Calculated properties

Task: estimate the RPBE//r²SCAN+rVV10 result for the removal of one surface atom as GeS(g) on Ge(100)-p(2×2) + 0.8 S/nm², adsorbed on the bare buckled-dimer surface (1.28 nm² surface cell) (remark: not checked against measurements; an upper bound).
Answer: lowest removal energy found among the sites, with any ligands supplied by the surface 1.86 eV